Compound & Space group & Case & Theory & Remark & Result \\
\hline
bare Mo(110) & - & adsorbed atomic Cl, coverage 0.89 per nm² & r2SCAN on r2SCAN+rVV10 geometries & - & work function after adsorption 4.57 eV \\
reaction 6 Al(C2H5)3(g) + 1/2 [ScBr3]2(g) → Al3Sc(s) + 3 Al(C2H5)2Br(g) + 6 C2H4(g) + 6 C2H6(g) & - & - & ωB97M(2) with measured sublimation enthalpies and rev-vdW-DF2's formation energy of the solid & the same calculation in ωB97M-V missed its lab check & heat of reaction at 298 K (ΔH) 0.63 eV \\
the gas-phase ion-pair formation e⁻ + Rh(C4H6) → Rh⁻ + 1,3-C4H6⁺ + e⁻ & - & ligand: butadiene & PBE0-D3(BJ)//ωB97X-D3(BJ) & not checked against measurements; an atom's spin-orbit lowering may be too small & reaction threshold energy from thermochemistry at 0 K 9.81 eV \\
3C-SiC & - & complex of a Si vacancy defect and an O-for-C substitution (VSi–OC), 3C polytype, charge 0, spin 1, about C3v symmetry, nucleus: Si with 4 C at 1.88 to 1.89 Å, 4.65 Å from the atom with the most spin, mean of 3 alike & DD-PBE0 on HSE06 geometries & - & integrated spin magnetization in the atom's Voronoi volume 0.004 electrons \\
reaction Co(acac)2(g) + Si2H6(g) → CoSi2(s) + 3 C2H2(g) + 4 CO(g) + 7 H2(g) & - & acac: acetylacetonate & RPBE//rev-vdW-DF2 & this method missed its lab check, putting depositions too far uphill & reaction energy from total electronic energies 10.05 eV; ΔG$_{rxn}$ (200 °C, each gas at 1 bar) 0.62 eV; ΔG$_{rxn}$ (300 °C, each gas at 1 bar) -1.03 eV; ΔG$_{rxn}$ (400 °C, each gas at 1 bar) -2.69 eV \\
polar orthorhombic ZrO$_2$ (space group 29) with a cation-site Ce fraction of 9.38% & - & relaxed lattice parameters and positions (zero stress), one Zr$_{29}$Ce$_3$O$_{64}$ SQS, no configurational averaging & LDA & not checked against measurements & Hill bulk modulus, B$_H$ 224 GPa; modulus of rigidity (Hill average) 102 GPa \\
Si3Ge (P-4m2) with Sb on 0.694% of the Si sites (2.5×10²⁰ cm⁻³) & - & ordered alloy, periodic array of neutral dopants, site beside 2 Si and 2 Ge, at the undoped r2SCAN lattice, site symmetry mm2 & r2SCAN & not checked against measurements; another form is close in energy, and other methods may prefer it & Δ(E$_F$ − E$_{CBM}$) on switching on spin-orbit coupling for the pristine host in the rigid-band approximation (RBA) at the same n-type carrier density 0.000 eV \\
interstitial O in amorphous InGaZnO4 & - & at a site where it rests at charge 0 as a peroxide ion, with O bonded to Ga at 2.04 Å, Zn at 2.16 Å, In at 2.27 Å, and O bonded to Ga at 2.06 Å, Ga at 2.15 Å, In at 2.42 Å & r2SCAN & a learned potential made the glass; not checked against measurements, and a related check on crystals missed; the RPA puts such levels lower in energy; one site in one model & (−2/0) defect level below the bottom of the conduction band 0.60 eV \\
C vacancy (V_C) near the interface of SiO$_2$ with the polar basal faces of 4H-SiC & - & within the 4H-SiC layer, 3.8 Å from its Si-polar (0001) face adjoining SiO$_2$ at interface 1, site bonded to 4 Si & HSE06 & one site in one model; this method missed its lab check & +2/+1 trap level above the valence band edge of 4H-SiC 1.39 eV; E$_C$ − ε(+2/+1) of 4H-SiC 1.74 eV; +2/+1 trap level above the valence band edge of amorphous SiO$_2$ 3.51 eV; conduction band minimum of amorphous SiO$_2$ minus the (+2/+1) charge transition level 3.96 eV; +1/0 trap level above the valence band edge of 4H-SiC 1.59 eV; E$_C$ − ε(+1/0) of 4H-SiC 1.54 eV \\
CH$_3$O adlayer on the Si/Ti-terminated C54-TiSi$_2$(131) surface (a < b < c) & - & periodic surface cell of 1.11 square nanometres & optB88-vdW//rev-vdW-DF2 & not checked against measurements; the surface itself rearranges & adlayer formation energy per adsorbate at 8.1 nm⁻², from CH$_4$(g), H$_2$O(g) and H$_2$(g) -0.20 eV \\
amorphous multicomponent oxide with In, Ga and Zn cations in a mole ratio of 3:1:1 & - & O atom (bonded to 3 In and 1 Zn; 2.93 Å from the defect) at an O vacancy holding two H (charge 0; as two H on metals; the missing O was bonded to 3 In and 1 Ga; nearest metals Ga at 1.8 Å, In at 2.3 Å, In at 2.7 Å, In at 2.7 Å and In at 3.4 Å) & r2SCAN & such values missed their lab check; a learned potential made the glass & ¹⁷O C_Q 1.84 MHz; asymmetry parameter of the nuclear quadrupole interaction 0.24 \\
hydroxylated monoclinic HfO2(-111), with 2.3 terminal OH and 2.3 bridging OH per nm² & - & C atom (bonded to O and Co) of intact adsorbed CoCp(CO)2, coverage 0.76 per nm² & r2SCAN ΔSCF on r2SCAN+rVV10 geometries & its lab check passed, but had no case like this; a bond of the surface opens; less sure, as electrons probably drifted into a level that the hole pulls down & C 1s BE (vs. E$_{vac}$ of the adsorbate-free surface, one-point calibration to experiment) 291.58 eV \\
polar orthorhombic (Pca21) Hf0.5Zr0.5O2 with La on 6.25% of the cation sites and compensating vacancies on 1.56% of the O sites & - & (111) film at +3% biaxial strain, one quasi-random Hf15Zr15La2O63 cell, single domain, axis 1 the long one and 3 along the polarization as counted from fluorite & PBEsol & not checked against measurements & elastic stiffness C$_{11}$ 187 GPa; elastic stiffness C$_{22}$ 298 GPa; elastic stiffness C$_{33}$ 315 GPa; elastic stiffness C$_{23}$ 80 GPa; elastic stiffness C$_{13}$ 39 GPa; elastic stiffness C$_{12}$ 43 GPa \\
silicon (100) surface in the 2×1 reconstruction with one chlorine atom bonded to each dimer atom & - & N atom (bonded to 2 Si of the surface) of reacted NF3 (split into N (on Si) and 3 × F (on Si)), adsorbate coverage of 0.85 per nm² & HSE06 ΔSCF on r2SCAN+rVV10 geometries & not checked against measurements; other products may be lower & N 1s core-level shift with respect to N bound to 3 F atoms in gaseous NF$_3$ -13.22 eV \\
gaseous Te(iPr)Cl & - & name: chloro(isopropyl)tellurium & CCSD(T)//ωB97X-D3(BJ) & not checked against measurements & vertical ionisation energy (VIE) 8.18 eV; adiabatic ionization potential 8.13 eV; vertical EA 0.34 eV; adiabatic electron affinity (AEA) 1.47 eV; VDE of the anion 2.43 eV \\
a shorted capacitor of polar (Pca21) Hf0.5Zr0.5O2 (111) between Ru(0001) electrodes & - & 6 cation planes thick, ordered alloy, hcp Ru strained to fit the film, abrupt single-domain model, polarization counted from cubic fluorite, with 1/2 F added for each outermost cation at its top interface & TASK on r2SCAN+rVV10 geometries & not checked against measurements; such voltages were far off in lab checks, mostly with the wrong sign & V$_{bi}$ at D = 0 (top electron barrier minus bottom) -0.06 V \\
bare (10$\bar{1}$0) surface of AlN & - & etch step CH2F2(g) → CH2 (on 1 N) + 2 F (each on 1 Al) (CH2F2 breaking its C-F bond), lateral cell size: 0.93 nm² & RPBE//r2SCAN+rVV10 & not checked against measurements & activation energy E$_a$ with respect to the adsorbed reactant state 0.64 eV; relative TS energy (separated reactants = 0) 0.48 eV; activation energy of the reverse reaction 5.21 eV \\
Hf(NH)F on Hf/N-terminated HfN(100) & - & - & rev-vdW-DF2 & - & net adsorbate charge (Bader partitioning of the electron density) -0.63 e; adsorption-induced work function change at a coverage of one adsorbate per 1.03 nm² 0.30 eV; highest harmonic vibrational frequency of the adsorbate 3439 cm^-1 \\
NMe3 adsorbed on α-quartz SiO2(0001) with 9.7 geminal silanols per nm² & - & coverage 0.70 per nm², intact & HSE06-D3//r2SCAN+rVV10 & the same calculation in r2SCAN+rVV10 missed its lab check & electronic adsorption energy ΔE$_{ads}$, exothermic negative -0.74 eV \\
α-Al$_2$O$_3$ & R$\bar{3}$c, no. 167 & Os-for-Al substitution (OsAl), total magnetization (μB): 1 for q = 0, 0 for q = -1 & HISS & such values missed their lab check & E$_{rel}$ (q = 0, from the q = -1 geometry) 1.19 eV; Huang-Rhys parameter for charge state 0, from the relaxed geometry of charge state -1 15; effective phonon energy at charge 0, 0/-1 configuration coordinate 68 meV; E$_{rel}$ (q = -1, from the q = 0 geometry) 1.15 eV; Huang-Rhys parameter for charge state -1, from the relaxed geometry of charge state 0 15; effective phonon energy at charge -1, 0/-1 configuration coordinate 66 meV \\
a 3-atom Sb cluster on monolayer MoS2 & - & unreacted with the surface & PBEsol & the same calculation in r2SCAN+rVV10 missed its lab check & energy of the heaped or upright form less the flat-lying form 1.08 eV \\
wurtzite Al0.67Sc0.33N with Mg on 18.8% of the cation sites and compensating vacancies on 6.25% of the N sites & - & stress-free, one quasi-random Al23Sc16Mg9N45 cell & r2SCAN+rVV10 & - & mean Born effective charge of Al, ⊥ c 2.54 e; mean c-axis Born effective charge of Al 2.64 e; mean Born effective charge of Sc, ⊥ c 2.95 e; mean c-axis Born effective charge of Sc 3.13 e; mean Born effective charge of Mg, ⊥ c 1.81 e; mean c-axis Born effective charge of Mg 2.07 e \\
monoclinic ZrO$_2$ & P2$_1$/c, no. 14 & Cu-for-Zr substitution (CuZr), charge +1, spin 1, about C1 symmetry, nucleus: O with 3 Zr at 2.04 to 2.19 Å, 2.85 Å from the atom with the most spin & r2SCAN on HSE06 geometries & a lower, rearranged state exists; in a test radical the isotropic part was over 25% off the all-electron value & ¹⁷O A$_{iso}$ -2.94 MHz; A$_{dip}$(¹⁷O) (A∥ = A$_{iso}$ + 2A_dip) -3.12 MHz \\
dissociation of an isolated HfOBr molecule into HfBr and O⁻ upon capture of a free electron & - & - & ωB97M-V//ωB97X-D3(BJ) & not checked against measurements & reaction threshold energy from thermochemistry at 0 K 5.89 eV \\